RhCuZn<sub>6</sub> in Pmm2; r2SCAN meta-GGA; partial DOS of Rh 4d states at E<sub>F</sub> per eV and Rh atom: 0.49; partial DOS of Cu 3d states at E<sub>F</sub> per eV and Cu atom: 0.069; partial DOS of Zn 3d states at E<sub>F</sub> per eV and Zn atom: 0.007